Calculated properties

[DFT-r2SCAN] NiPd3Cu2 in P4/mmm (remark: the magnetic order is undecided): largest atomic moment = 1.11 μB, magnetisation = 0.22 T, size of the spin polarisation at Fermi level = 64 %, lead of parallel spins over the best other order = 3 meV per magnetic atom
[r²SCAN+rVV10] CuHgCl4 in P2_1/c (remark: the magnetic order is undecided): magnetic moment = 0.17 μB per atom